## Ti2AgAl3 (Cmmm)
PET-OMat-S (machine-learned potential) results
lowest zone-center optical phonon frequency (negative if imaginary): 116.4 cm-1

## Sr4CaTe5 (I4/mmm)
hybrid DFT (HSE06) results
lowest zone-center optical phonon frequency (negative if imaginary): 32.10 cm-1